Computed values

PET-MAD-S 1.6 (machine-learned potential) predicts that HgSnN<sub>2</sub> [No. 160] has a ΔH<sub>f</sub> of 0.6 eV/atom.

HSE06@PBE gives Ga<sub>8</sub>Se<sub>5</sub>S<sub>3</sub> [No. 156] (+0.5% biaxial strain in the (0001) plane) a calculated electronic band gap of 1.8 eV.